{"compound": "Si(001)-2x1:Cl", "system": "reaction Sn (second layer) + Si (top layer) → Sn (top layer) + Si (second layer) (direct exchange between the top two layers; the two bonded atoms swap places directly, with no adatom or vacancy to help), surface cell area 2.36 nm²", "method": "transition-state theory on HSE06-D3(BJ)//r2SCAN+rVV10", "remark": "not checked against measurements", "log k (base 10, s⁻¹), 400 °C": -9.2, "log k (base 10, s⁻¹), 600 °C": -4.1, "log k (base 10, s⁻¹), 800 °C": -0.8, "log k (base 10, s⁻¹), 1000 °C": 1.4}
{"compound": "clean Ge(3 ML)/Si(001)-(2×1)", "system": "reaction SiH3CH3(g) → SiH2CH3* + H* (dissociative adsorption) at the two atoms of one dimer (bare Ge and bare Ge), surface cell area 2.36 nm²", "method": "transition-state theory on HSE06-D3(BJ)//r2SCAN+rVV10", "remark": "r2SCAN+rVV10 missed its lab check on barriers", "base-10 logarithm of the rate constant (s⁻¹) at 800 °C, with the adsorbed state as the initial state": 9.7, "base-10 logarithm of the rate constant (s⁻¹) at 1000 °C, with the adsorbed state as the initial state": 10.2}
{"compound": "silanol-terminated SiO2(101) in the α-cristobalite structure, α_OH = 4.9 OH/nm² (single silanols only)", "system": "reaction O-Hf(C5H5)(NMe2)2* + iPrOH → O-Hf(C5H5)(NMe2)(OiPr)* + HNMe2 (co-reactant's ligand exchange; following O-H* + HfCp(NMe2)3 → O-Hf(C5H5)(NMe2)2* + HNMe2; the grafted Hf is bonded to one O of the surface), surface cell area 1.63 nm²", "method": "transition-state theory on r2SCAN+rVV10", "remark": "this method missed its lab check on barriers; a higher saddle may lie on the way; a lower path may exist", "base-10 logarithm of the rate constant (s⁻¹) at 100 °C, with the adsorbed state as the initial state": 2.5, "base-10 logarithm of the rate constant (s⁻¹) at 200 °C, with the adsorbed state as the initial state": 4.7, "base-10 logarithm of the rate constant (s⁻¹) at 300 °C, with the adsorbed state as the initial state": 6.2, "base-10 logarithm of the rate constant (s⁻¹) at 400 °C, with the adsorbed state as the initial state": 7.2}
{"compound": "otherwise clean GaN(10-10) surface", "system": "reaction CH3* + H* → CH4(g) (recombinative desorption) at two bonded surface atoms (Al-CH3 and N-H), surface cell area 1.32 nm²", "method": "transition-state theory on rev-vdW-DF2//r2SCAN+rVV10", "remark": "r2SCAN+rVV10 missed its lab check on barriers", "log k (base 10, s⁻¹), 700 °C": 3.9, "log k (base 10, s⁻¹), 900 °C": 5.5, "log k (base 10, s⁻¹), 1100 °C": 6.6}
{"compound": "2×1-reconstructed silicon (001) surface passivated with hydrogen", "system": "reaction GeCl2(g) + H* → GeHCl2* (insertion in a surface bond) at a surface Si atom, 2.36 nm² surface cell", "method": "transition-state theory on rev-vdW-DF2//r2SCAN+rVV10", "remark": "not checked against measurements", "log_10 k(800 °C) for barrier crossing by the adsorbed reactant (k in s⁻¹)": 7.0, "log_10 k(1000 °C) for barrier crossing by the adsorbed reactant (k in s⁻¹)": 7.8}
{"compound": "β-Si3N4(0001) with NH2 and NH coverages of 6.0 and 6.0 nm⁻²", "system": "etch step (*N)2(*NH)Si(CH3) + HF(g) + H2O(g) → (*N)2(*NH)SiF + CH4(g) + H2O(g) (HF replacing CH3, with H2O as the proton's relay), 1.50 nm² supercell", "method": "transition-state theory on rev-vdW-DF2//r2SCAN+rVV10", "remark": "r2SCAN+rVV10 missed its lab check on barriers", "log10 of the forward rate constant (s⁻¹) at 25 °C, starting from the adsorbed reactant": -17.0, "log10 of the forward rate constant (s⁻¹) at 250 °C, starting from the adsorbed reactant": -4.4, "log10 of the forward rate constant (s⁻¹) at 600 °C, starting from the adsorbed reactant": 2.3}
{"compound": "a-HfO2 with 6.7 OH/nm²", "system": "reaction O-H* + MoO2Cl2 → O-MoO2Cl* + HCl (first ligand exchange), surface cell area 1.19 nm²", "method": "transition-state theory on HSE06-D3(BJ)//r2SCAN+rVV10", "remark": "r2SCAN+rVV10 missed its lab check on barriers; one patch of a glass that a learned potential made; the products lie above the transition state; the saddle may be that of another motion", "base-10 logarithm of the rate constant (s⁻¹) at 100 °C, with the adsorbed state as the initial state": 5.1, "base-10 logarithm of the rate constant (s⁻¹) at 200 °C, with the adsorbed state as the initial state": 7.3, "base-10 logarithm of the rate constant (s⁻¹) at 300 °C, with the adsorbed state as the initial state": 8.7, "base-10 logarithm of the rate constant (s⁻¹) at 400 °C, with the adsorbed state as the initial state": 9.6}
{"compound": "β-ZrF4(100)", "system": "ligand transfer F* + AlH(CH3)2 → H* + AlF(CH3)2, which hands H to a top Zr atom (originally bonded to 6 F), 1.54 nm² cell", "method": "transition-state theory on RPBE//r2SCAN+rVV10", "remark": "r2SCAN+rVV10 missed its lab check on barriers; a higher saddle may lie on the way; a lower path may exist; the products lie above the transition state", "base-10 logarithm of the forward rate constant in s⁻¹ at 150 °C, with the adsorbed state as the initial state": 5.9, "base-10 logarithm of the forward rate constant in s⁻¹ at 250 °C, with the adsorbed state as the initial state": 7.1, "base-10 logarithm of the forward rate constant in s⁻¹ at 350 °C, with the adsorbed state as the initial state": 8.0}
{"compound": "clean Si(001)-(2×1) with one Sb atom in the nearest equivalent top-layer site not bonded to the reaction site", "system": "reaction AsH3(g) → AsH2* + H* (dissociative adsorption) at the two atoms of one dimer (bare Si and bare Si), surface cell area 2.36 nm²", "method": "transition-state theory on RPBE//r2SCAN+rVV10", "remark": "r2SCAN+rVV10 missed its lab check on barriers", "base-10 logarithm of the rate constant (s⁻¹) at 800 °C, with the adsorbed state as the initial state": 10.6}
{"compound": "otherwise hydrogen-covered (0001) face of 4H-SiC with bilayer steps", "system": "reaction SiH2Cl* + H* → SiH2* + HCl(g) (elimination from an adsorbed fragment; the group's Cl leaves with the other site's H, and its Si atom bonds to that site) at an atom of a step's edge and a top atom bonded to it (C-SiH2Cl and Si-H), surface cell area 2.62 nm²", "method": "transition-state theory on HSE06-D3(BJ)//r2SCAN+rVV10", "remark": "not checked against measurements", "log10 of the rate constant in s⁻¹ from the start of the path at 1100 °C": 3.9, "log10 of the rate constant in s⁻¹ from the start of the path at 1350 °C": 5.5, "log10 of the rate constant in s⁻¹ from the start of the path at 1600 °C": 6.7}
{"compound": "clean Si0.75Ge0.25(001)-2×1, strained to the lattice of Si (−1.0%)", "system": "reaction GeH4(g) → GeH3* + H* (dissociative adsorption) at the two atoms of one dimer (bare Si and bare Si), 2.36 nm² cell", "method": "transition-state theory on HSE06-D3(BJ)//r2SCAN+rVV10", "remark": "r2SCAN+rVV10 missed its lab check on barriers; one random arrangement of the alloy", "base-10 logarithm of the rate constant (s⁻¹) at 800 °C, with the adsorbed state as the initial state": 10.5, "base-10 logarithm of the rate constant (s⁻¹) at 1000 °C, with the adsorbed state as the initial state": 10.8}
{"compound": "hydroxylated α-Al2O3(0001) with 15.3 bridging OH/nm²", "system": "reaction O-H* + O-SiH2(NEt2)* → (O)2SiH2* + HNEt2 (later ligand exchange; following O-H* + SiH2(NEt2)2 → O-SiH2(NEt2)* + HNEt2; the grafted Si is bonded to one O of the surface), surface cell area 1.37 nm²", "method": "transition-state theory on ωB97M-V//r2SCAN+rVV10", "remark": "r2SCAN+rVV10 missed its lab check on barriers; a higher saddle may lie on the way", "log k (base 10, s⁻¹), 100 °C": 1.1, "log k (base 10, s⁻¹), 200 °C": 3.5, "log k (base 10, s⁻¹), 300 °C": 5.0, "log k (base 10, s⁻¹), 400 °C": 6.0}
{"compound": "Mo(110) with 3.6 F/nm² on the terrace", "system": "etch step *MoOF2 + *F → MoOF3(g) (the Mo is an adatom, and takes F from the terrace), surface unit cell of 1.12 nm²", "method": "transition-state theory on RPBE//r2SCAN+rVV10", "remark": "not checked against measurements; the products lie above the transition state", "base-10 logarithm of the rate constant over the barrier, in s⁻¹, at 25 °C": 6.0, "base-10 logarithm of the rate constant over the barrier, in s⁻¹, at 250 °C": 8.7, "base-10 logarithm of the rate constant over the barrier, in s⁻¹, at 600 °C": 10.2}
{"compound": "amorphous Si2N2O with 1.7 NH2, 3.4 OH and 3.4 NH per nm²", "system": "etch step (*NH)2(*O)SiF + HF(g) + H2O(g) → (*NH)2SiF2 + *OH + H2O(g) (HF breaking the Si-O back bond, with H2O as the proton's relay), at the Si that starts bonded to F at 1.59, O at 1.64, N at 1.69 and N at 1.71 Å, whose 1.64 Å bond breaks, 1.18 nm² cell", "method": "transition-state theory on RPBE//r2SCAN+rVV10", "remark": "r2SCAN+rVV10 missed its lab check on barriers; a lower path may exist; its edge-sharing tetrahedra may be unusually reactive; one patch of a glass that a learned potential made; one site of one small amorphous model; the surface is metastable, as it has a lower form", "log10 of the forward rate constant (s⁻¹) at 25 °C, starting from the adsorbed reactant": -25.4, "log10 of the forward rate constant (s⁻¹) at 250 °C, starting from the adsorbed reactant": -9.5}
{"compound": "W(110) with 3.5 F per nm² on its terrace", "system": "etch step *WOF2 + *F → WOF3(g) (the W is an adatom, and takes F from the terrace), 1.13 nm² cell", "method": "transition-state theory on RPBE//r2SCAN+rVV10", "remark": "not checked against measurements; a higher saddle may lie on the way; the products lie above the transition state", "base-10 logarithm of the rate constant over the barrier, in s⁻¹, at 25 °C": 2.2, "base-10 logarithm of the rate constant over the barrier, in s⁻¹, at 250 °C": 6.8, "base-10 logarithm of the rate constant over the barrier, in s⁻¹, at 600 °C": 9.3}
{"compound": "amorphous InGaZnO4 with 6.9 OH per nm²", "system": "reaction O-W(NtBu)2(NMe2)* + H2O → O-W(NtBu)2(OH)* + HNMe2 (co-reactant's ligand exchange; following O-H* + W(NtBu)2(NMe2)2 → O-W(NtBu)2(NMe2)* + HNMe2; the grafted W is bonded to one O and one OH of the surface), 1.16 nm² cell", "method": "transition-state theory on ωB97M-V//r2SCAN+rVV10", "remark": "r2SCAN+rVV10 missed its lab check on barriers; a higher saddle may lie on the way; one patch of a glass that a learned potential made", "base-10 logarithm of the rate constant (s⁻¹) at 400 °C, with the adsorbed state as the initial state": 3.8}